Computed values

compound  symmetry  theory  result
Zr6AgBi2  P-62m  r²SCAN  ħω_p (intraband, unscreened) 2.83 eV; lowest bare plasma energy over all polarisations 1.59 eV; energy of the lowest-lying plasmon 15.75 eV; fraction of incident sunlight absorbed by an opaque specimen 46 %; visible light transmission (VLT) through a 10 nm film 24 %; width of the energy range where the principal components of Re ε differ in sign 0.00 eV
SrLa2Ru  P-3m1  r²SCAN  ħω_p (intraband, unscreened) 2.42 eV; lowest bare plasma energy over all polarisations 2.28 eV; energy of the lowest-lying plasmon 9.67 eV; plasmonic figure of merit −ε′/ε″ at 633 nm 0.00; fraction of incident sunlight absorbed by an opaque specimen 47 %; visible light transmission (VLT) through a 10 nm film 28 %
AgCu2GeSe4  I-42m  r²SCAN  ħω_p (intraband, unscreened) 2.56 eV; lowest bare plasma energy over all polarisations 2.50 eV; energy of the lowest-lying plasmon 16.17 eV; fraction of incident sunlight absorbed by an opaque specimen 70 %; visible light transmission (VLT) through a 10 nm film 63 %; width of the energy range where the principal components of Re ε differ in sign 0.00 eV
LaPd5Al2  Immm  r²SCAN  ħω_p (intraband, unscreened) 4.34 eV; lowest bare plasma energy over all polarisations 3.61 eV; energy of the lowest-lying plasmon 22.56 eV; plasmonic figure of merit −ε′/ε″ at 633 nm 0.08; fraction of incident sunlight absorbed by an opaque specimen 40 %; visible light transmission (VLT) through a 10 nm film 21 %
PtTi3N2  P63/mmc  r²SCAN  ħω_p (intraband, unscreened) 3.90 eV; lowest bare plasma energy over all polarisations 3.30 eV; energy of the lowest-lying plasmon 12.83 eV; plasmonic figure of merit −ε′/ε″ at 633 nm 0.35; fraction of incident sunlight absorbed by an opaque specimen 37 %; visible light transmission (VLT) through a 10 nm film 25 %
Sc4PdCu3  P4/mmm  r²SCAN  ħω_p (intraband, unscreened) 5.40 eV; lowest bare plasma energy over all polarisations 5.16 eV; energy of the lowest-lying plasmon 12.64 eV; plasmonic figure of merit −ε′/ε″ at 633 nm 0.53; fraction of incident sunlight absorbed by an opaque specimen 39 %; visible light transmission (VLT) through a 10 nm film 55 %
ZrPd14Ag  P4/mmm  r²SCAN  ħω_p (intraband, unscreened) 4.48 eV; lowest bare plasma energy over all polarisations 3.85 eV; energy of the lowest-lying plasmon 8.15 eV; plasmonic figure of merit −ε′/ε″ at 633 nm 0.60; fraction of incident sunlight absorbed by an opaque specimen 31 %; visible light transmission (VLT) through a 10 nm film 23 %
YNiRu2Ga4  R-3m  r²SCAN  ħω_p (intraband, unscreened) 4.02 eV; lowest bare plasma energy over all polarisations 2.54 eV; energy of the lowest-lying plasmon 17.39 eV; plasmonic figure of merit −ε′/ε″ at 633 nm 0.17; fraction of incident sunlight absorbed by an opaque specimen 42 %; visible light transmission (VLT) through a 10 nm film 27 %
Pr2Ni12P7  P-6  r²SCAN  ħω_p (intraband, unscreened) 2.05 eV; lowest bare plasma energy over all polarisations 1.37 eV; energy of the lowest-lying plasmon 18.10 eV; plasmonic figure of merit −ε′/ε″ at 633 nm 0.05; fraction of incident sunlight absorbed by an opaque specimen 45 %; visible light transmission (VLT) through a 10 nm film 34 %
Ba4Pt3Cu  Pmm2  r²SCAN  ħω_p (intraband, unscreened) 2.92 eV; lowest bare plasma energy over all polarisations 2.32 eV; energy of the lowest-lying plasmon 6.29 eV; fraction of incident sunlight absorbed by an opaque specimen 57 %; visible light transmission (VLT) through a 10 nm film 37 %; width of the energy range where the principal components of Re ε differ in sign 0.00 eV
HfIrSn  P-62m  r²SCAN  ħω_p (intraband, unscreened) 2.96 eV; lowest bare plasma energy over all polarisations 0.85 eV; energy of the lowest-lying plasmon 17.92 eV; fraction of incident sunlight absorbed by an opaque specimen 51 %; visible light transmission (VLT) through a 10 nm film 20 %; width of the energy range where the principal components of Re ε differ in sign 0.49 eV
Nb14MoRh  P4/mmm  r²SCAN  ħω_p (intraband, unscreened) 6.78 eV; lowest bare plasma energy over all polarisations 6.73 eV; energy of the lowest-lying plasmon 10.68 eV; plasmonic figure of merit −ε′/ε″ at 633 nm 0.29; fraction of incident sunlight absorbed by an opaque specimen 31 %; visible light transmission (VLT) through a 10 nm film 17 %
Sr6Au5  Immm  r²SCAN  ħω_p (intraband, unscreened) 3.40 eV; lowest bare plasma energy over all polarisations 2.90 eV; energy of the lowest-lying plasmon 9.75 eV; plasmonic figure of merit −ε′/ε″ at 633 nm 1.4; fraction of incident sunlight absorbed by an opaque specimen 36 %; visible light transmission (VLT) through a 10 nm film 65 %
Ti10CSb6  P-31m  r²SCAN  ħω_p (intraband, unscreened) 2.11 eV; lowest bare plasma energy over all polarisations 1.84 eV; energy of the lowest-lying plasmon 17.91 eV; fraction of incident sunlight absorbed by an opaque specimen 47 %; visible light transmission (VLT) through a 10 nm film 26 %; width of the energy range where the principal components of Re ε differ in sign 0.00 eV
HfTiRuIr  F-43m  r²SCAN  ħω_p (intraband, unscreened) 4.82 eV; energy of the lowest-lying plasmon 14.34 eV; fraction of incident sunlight absorbed by an opaque specimen 46 %; visible light transmission (VLT) through a 10 nm film 22 %; interband ε2 averaged over 800–2500 nm 24
CaRh4Ge2  P42/mnm  r²SCAN  ħω_p (intraband, unscreened) 3.42 eV; lowest bare plasma energy over all polarisations 2.78 eV; energy of the lowest-lying plasmon 14.77 eV; fraction of incident sunlight absorbed by an opaque specimen 39 %; visible light transmission (VLT) through a 10 nm film 16 %; width of the energy range where the principal components of Re ε differ in sign 0.00 eV
YbPdZn  Pnma  r²SCAN  ħω_p (intraband, unscreened) 3.69 eV; lowest bare plasma energy over all polarisations 3.18 eV; energy of the lowest-lying plasmon 12.61 eV; plasmonic figure of merit −ε′/ε″ at 633 nm 0.42; fraction of incident sunlight absorbed by an opaque specimen 34 %; visible light transmission (VLT) through a 10 nm film 27 %
B11 ZrAg  P4/nmm  r²SCAN  ħω_p (intraband, unscreened) 4.48 eV; lowest bare plasma energy over all polarisations 4.19 eV; energy of the lowest-lying plasmon 12.72 eV; fraction of incident sunlight absorbed by an opaque specimen 43 %; visible light transmission (VLT) through a 10 nm film 17 %; width of the energy range where the principal components of Re ε differ in sign 0.00 eV
La2Pt3GaGe4  P-4m2  r²SCAN  ħω_p (intraband, unscreened) 4.58 eV; lowest bare plasma energy over all polarisations 2.91 eV; energy of the lowest-lying plasmon 14.58 eV; fraction of incident sunlight absorbed by an opaque specimen 44 %; visible light transmission (VLT) through a 10 nm film 27 %; width of the energy range where the principal components of Re ε differ in sign 0.00 eV
Pd5Pt6Cu  Immm  r²SCAN  ħω_p (intraband, unscreened) 5.17 eV; lowest bare plasma energy over all polarisations 4.68 eV; plasmonic figure of merit −ε′/ε″ at 633 nm 1.1; fraction of incident sunlight absorbed by an opaque specimen 22 %; visible light transmission (VLT) through a 10 nm film 20 %; width of the energy range where the principal components of Re ε differ in sign 0.00 eV
Ca2Pt3Si5  Ibam  r²SCAN  ħω_p (intraband, unscreened) 3.45 eV; lowest bare plasma energy over all polarisations 3.02 eV; energy of the lowest-lying plasmon 17.45 eV; plasmonic figure of merit −ε′/ε″ at 633 nm 0.15; fraction of incident sunlight absorbed by an opaque specimen 44 %; visible light transmission (VLT) through a 10 nm film 36 %
NbSb  Cmcm  r²SCAN  ħω_p (intraband, unscreened) 2.64 eV; energy of the lowest-lying plasmon 18.67 eV; fraction of incident sunlight absorbed by an opaque specimen 46 %; visible light transmission (VLT) through a 10 nm film 22 %; width of the energy range where the principal components of Re ε differ in sign 0.00 eV; interband ε2 averaged over 800–2500 nm 35
ScNi3Si2  P6/mmm  r²SCAN  ħω_p (intraband, unscreened) 4.63 eV; lowest bare plasma energy over all polarisations 3.27 eV; energy of the lowest-lying plasmon 18.75 eV; fraction of incident sunlight absorbed by an opaque specimen 47 %; visible light transmission (VLT) through a 10 nm film 34 %; width of the energy range where the principal components of Re ε differ in sign 0.00 eV
SrAlSi  P-6m2  r²SCAN  ħω_p (intraband, unscreened) 3.98 eV; lowest bare plasma energy over all polarisations 3.23 eV; energy of the lowest-lying plasmon 12.64 eV; interband transition threshold 0.80 eV; fraction of incident sunlight absorbed by an opaque specimen 58 %; visible light transmission (VLT) through a 10 nm film 42 %
Ca2Pd6Sb3  P-62m  r²SCAN  ħω_p (intraband, unscreened) 2.98 eV; lowest bare plasma energy over all polarisations 2.77 eV; energy of the lowest-lying plasmon 11.11 eV; plasmonic figure of merit −ε′/ε″ at 633 nm 0.01; fraction of incident sunlight absorbed by an opaque specimen 44 %; visible light transmission (VLT) through a 10 nm film 25 %
Y5Ir4Pd  P4/mmm  r²SCAN  ħω_p (intraband, unscreened) 4.23 eV; lowest bare plasma energy over all polarisations 3.66 eV; energy of the lowest-lying plasmon 11.31 eV; plasmonic figure of merit −ε′/ε″ at 633 nm 0.85; fraction of incident sunlight absorbed by an opaque specimen 37 %; visible light transmission (VLT) through a 10 nm film 45 %
TiTaGeC  P63mc  r²SCAN  ħω_p (intraband, unscreened) 5.29 eV; lowest bare plasma energy over all polarisations 4.12 eV; energy of the lowest-lying plasmon 21.04 eV; fraction of incident sunlight absorbed by an opaque specimen 43 %; visible light transmission (VLT) through a 10 nm film 29 %; width of the energy range where the principal components of Re ε differ in sign 0.00 eV
YTiSi3  P63/mmc  r²SCAN  ħω_p (intraband, unscreened) 3.21 eV; lowest bare plasma energy over all polarisations 3.14 eV; energy of the lowest-lying plasmon 16.52 eV; fraction of incident sunlight absorbed by an opaque specimen 48 %; visible light transmission (VLT) through a 10 nm film 24 %; width of the energy range where the principal components of Re ε differ in sign 0.00 eV
Ca4RhAu2  R-3m  r²SCAN  ħω_p (intraband, unscreened) 3.20 eV; lowest bare plasma energy over all polarisations 3.09 eV; energy of the lowest-lying plasmon 7.86 eV; plasmonic figure of merit −ε′/ε″ at 633 nm 0.51; fraction of incident sunlight absorbed by an opaque specimen 35 %; visible light transmission (VLT) through a 10 nm film 35 %
Sm3Ga  Pm-3m  r²SCAN  ħω_p (intraband, unscreened) 3.99 eV; energy of the lowest-lying plasmon 12.83 eV; plasmonic figure of merit −ε′/ε″ at 633 nm 0.34; fraction of incident sunlight absorbed by an opaque specimen 39 %; visible light transmission (VLT) through a 10 nm film 20 %; interband ε2 averaged over 800–2500 nm 31
Ca3Rh2Ge4  C2/m  r²SCAN  ħω_p (intraband, unscreened) 3.12 eV; lowest bare plasma energy over all polarisations 2.32 eV; energy of the lowest-lying plasmon 15.01 eV; fraction of incident sunlight absorbed by an opaque specimen 49 %; visible light transmission (VLT) through a 10 nm film 30 %; width of the energy range where the principal components of Re ε differ in sign 0.00 eV
CaIr2Zn9  I41/amd  r²SCAN  ħω_p (intraband, unscreened) 3.71 eV; lowest bare plasma energy over all polarisations 3.58 eV; energy of the lowest-lying plasmon 13.09 eV; plasmonic figure of merit −ε′/ε″ at 633 nm 0.47; fraction of incident sunlight absorbed by an opaque specimen 33 %; visible light transmission (VLT) through a 10 nm film 24 %